An O atom (bonded to 3 In; 4.00 Å from the defect) at an O vacancy with one H 3.4 Å away (charge -1; as H on metal; the missing O was bonded to 2 In, 1 Ga and 1 Zn; the metals nearest to the vacant site are In at 1.9 Å, In at 1.9 Å, In at 2.5 Å, Zn at 2.5 Å and Ga at 3.3 Å) in amorphous In-Ga-Zn-O (In:Ga:Zn = 3:1:1) was studied in DFT-r2SCAN (remark: such values missed their lab check; a learned potential made the glass; metals trap two of the electrons, and in HSE06 such forms are almost never as stable as charge +1), where its ¹⁷O quadrupolar coupling constant C_Q equals -3.25 MHz and its η (EFG) equals 0.82. H interstitial near the Al2O3–Si(001) interface (1.0 Å into a-Al2O3 from interface 2, where Al2O3 meets the lower (001) face of Si, +1 charge: 1 O neighbour(s), -1 charge: 1 Si neighbour(s)) was studied in DFT-HSE06 (remark: one site in one model), where its net magnetic moment (spin only) in charge state +1 equals 0.00 Bohr magnetons, its distance from the H atom to its nearest bonded neighbor, O, in the +1 charge state equals 0.991 Å and its IAO atomic charge of H for the defect in charge state +1 equals 0.41 e. An In atom (bonded to 5 O; 3.78 Å from the defect) at an O vacancy holding one H (charge +1; as H on metal; the missing O was bonded to 3 Ga; nearest metals Ga at 1.7 Å, Ga at 2.0 Å, Ga at 2.3 Å, Ga at 3.3 Å and In at 3.5 Å) in amorphous In-Ga mixed oxide with a molar In-to-Ga ratio of 1:1 was studied in DFT-r2SCAN (remark: not checked against measurements; a learned potential made the glass; without the cell's charged background, about 0.2 eV higher per unit of positive charge; with the core hole its sign may differ), where its ΔEB(In 1s, initial state) with respect to the pristine-film In average equals 0.30 eV and its initial-state chemical shift of the In 1s XPS binding energy from the same atom's defect-free value equals 0.46 eV. Within harmonic transition-state theory on RPBE//rev-vdW-DF2, dissociation of adsorbed Si2H6 into 2 adsorbed SiH3 on Ru(10-15) at an O precoverage of 8.9 nm⁻² (slab area 1.35 × 10⁻¹⁴ cm² per cell) (remark: the layer rearranges into a higher form than its reference, and a lower one may exist; the search may have missed a lower arrangement of the layer) is found to have a log10 of the reverse rate coefficient in s⁻¹ per surface site at 300 °C, for unit coverages of the reacting species of -7.8 and a log₁₀ of the reaction probability per gas-surface collision at 300 °C, without blocking by the layer of -8.8. Within RPBE on r2SCAN+rVV10 geometries, a short-circuited Rh(110)/HfO2(001)/Rh(110) capacitor with a polar Pca2_1 film (8 cation planes thick, fcc Rh strained to fit the film, abrupt single-domain model, polarization counted from cubic fluorite, polarized from bottom to top, with one O moved from the film's outermost layer into the electrode at the top interface, one per 79 Å², neutral cell) (remark: the same calculation in r2SCAN+rVV10 missed its lab check; includes a slide or shear of the stack) is found to have an energy to transfer that O atom into the electrode of 3.93 eV. the reaction N2H4* → 2 NH2* on Ir(111) precovered with 1.9 hfac per nm² (1.61 nm² cell, hfac: hexafluoroacetylacetonate) was studied in rev-vdW-DF2 (remark: this method missed its lab check on clean surfaces' barriers; the barrier may be too low, as DFT didn't follow the whole path), where its transition-state energy relative to the adsorbed reactant equals 0.53 eV. Within DFT-r2SCAN, a Pt dopant on a Mg site in ordered Mg0.125Zn0.875Se (No. 216) (ordered alloy) (remark: this charge state isn't settled) is found to have a Bader charge of the Pt atom in charge state +2 of 0.17 e and a Bader charge of the Pt atom in charge state +1 of 0.17 e. The band of the antisymmetric Hf-O stretch of O bonded to two Hf and Mo (mixed with the Hf-O stretch of O bonded to two Hf and Mo; antisymmetric Mo-O stretch of O bonded to two Hf and Mo; the lower in wavenumber of 2 such; one mode per cell) at the reacting site after the step O-H* + O-MoO2Cl* → (O)2MoO2* + HCl (earlier: MoO2Cl2 binds at O-H and loses Cl as HCl) on hydroxylated monoclinic HfO2(001), with 7.6 bridging OH per nm² (1.1 nm² cell) was studied in rev-vdW-DF2 (remark: the product may have lower forms), where its mean bond distance of the stretching bonds equals 2.076 Å. Within DLPNO-CCSD(T)/CBS//B3LYP-D4 plus ωB97M-V/SMD solvation, the aqueous cleavage of the Si-C bond of SiF3-CH=CH2 (a cluster model of a low-k film, as made or after a plasma) by HF2⁻ (3 further explicit waters, etchant at 1 mol/L, associative path) (remark: this method missed its lab check; no saddle was found, so a constrained structure stands in for it) is found to have a relative Gibbs energy of TS1 (Si-F formation, 25 °C, separated reactants taken as zero) of 31.4 kJ mol⁻¹. The Cr–Sn complex (Cr(i)–Sn(Si)) in Si (charge +1, spin 5/2, about C2v symmetry, nucleus: Si with 3 Si at 2.32 to 2.39 Å, 1 Cr at 2.51 Å and 1 Sn at 2.61 Å, 2.51 Å from the atom with the most spin, mean of 2 alike) was studied in DD-PBE0 on HSE06 geometries (remark: the isotropic part lacks core polarization), where its ²⁹Si a_iso equals 6.25 MHz and its silicon-29 dipolar hyperfine coupling constant (A∥ − A_iso)/2 equals 1.02 MHz. A Ga atom (bonded to 5 O at 1.86 to 2.21 Å) in amorphous In-Ga mixed oxide with a molar In-to-Ga ratio of 1:5 (pristine structure from quench run 6) was studied in DFT-r2SCAN (remark: such values missed their lab check; a learned potential made the glass; the sign means little, as η is near 1), where its ⁷¹Ga quadrupole coupling constant (C_Q) equals -20.2 MHz and its η (EFG) equals 0.98. an isolated Ge adatom on the bare AlN(10-10) surface was studied in transition-state theory on PBEsol with r2SCAN+rVV10's prefactor (remark: the same calculation in r2SCAN+rVV10 missed its lab check on barriers; assumes that the spin changes freely along the path), where its hopping rate per path in the second easiest direction at 25 °C equals 2e-17 s⁻¹, its hopping rate per path in the second easiest direction at 100 °C equals 1.8e-11 s⁻¹, its hopping rate per path in the second easiest direction at 250 °C equals 0.00012 s⁻¹ and its hopping rate per path in the second easiest direction at 400 °C equals 0.69 s⁻¹. Within r2SCAN + defect scattering theory, interstitial O next to a vacancy of Al in Al2Ti (Cmmm) (vacancy on the 4j Al site, with the a axis shorter than b) (remark: not checked against measurements) is found to have an average residual resistivity per at.% over crystal directions, dilute limit of 38.8 μΩ cm per at.%, a dilute-limit defect resistivity per at.% for current along a of 29.5 μΩ cm per at.%, a dρ_0,b/dc (c → 0) of 36.0 μΩ cm per at.% and a residual resistivity increase per at.% of defects along [001], dilute limit of 51.0 μΩ cm per at.%. The nearest metal to an H on metal at interstitial H (charge -1) in amorphous In-Zn mixed oxide with a molar In-to-Zn ratio of 1:5 was studied in HSE06 ΔSCF on r2SCAN geometries (remark: not checked against measurements; a learned potential made the glass; some sites aren't minima in HSE06; some sites include a lasting rearrangement of the glass; most sites probably have a lower form), where its site-to-site variation (1σ) in the Zn 2p core-level shift across the 22 sites where the atom in question is Zn equals 0.27 eV. Within DFT-HSE06, Mg on Si's site in 3C-SiC (F-43m) (3C polytype, charge 0, spin 1, about C3v symmetry, nucleus: Si with 4 C at 1.86 to 1.89 Å, 1.86 Å from the atom with the most spin, mean of 6 alike) (remark: the isotropic part lacks core polarization) is found to have a smallest-magnitude principal value of the ²⁹Si hyperfine tensor of 9.85 MHz, a median-magnitude eigenvalue of A(²⁹Si) of 11.3 MHz and a ²⁹Si HF tensor principal value Aii (largest in magnitude) of 11.9 MHz. dissociation of adsorbed SiH3Cl into SiH2Cl* and H* on Si-terminated CoSi2(111) bearing 0.7 ⁱPr-DAD per nm² (1.49 nm² cell, iPr-dad: 1,4-diisopropyl-1,4-diazabutadiene) was studied in harmonic transition-state theory on rev-vdW-DF2 (remark: this method missed its lab check on clean surfaces' barriers; the saddle is mainly another motion than the bond's breaking; DFT didn't follow the whole path), where its log₁₀ of the forward rate constant kf (s⁻¹) at 200 °C equals 8.6, its log₁₀ of the forward rate constant kf (s⁻¹) at 300 °C equals 9.2, its log₁₀ of the forward rate constant kf (s⁻¹) at 400 °C equals 9.6, its log10 of the reverse rate coefficient in s⁻¹ per surface site at 300 °C, for unit coverages of the reacting species equals 0.6 and its log₁₀ of the reaction probability per gas-surface collision at 300 °C, without blocking by the layer equals -2.7.